First-principles data

We ran r²SCAN on BeYKF6 (P21/m, No. 11) and found that its effective mass of electrons is 0.85 mₑ.
We ran r²SCAN on Sr4Ba3O7 (Immm, No. 71) and found that its effective mass of electrons is 0.62 mₑ.